Calculated properties

r2SCAN predicts that MgPH [C2] has an electron effective mass m* of 0.52 m₀.
r2SCAN predicts that Sr2ZnSn3 [P6_3/mmc] has a Zn–Sn nearest-neighbor distance of 2.66 Å, a closest Sn–Sn contact distance of 2.92 Å and a Sr–Sn nearest-neighbor distance of 3.38 Å.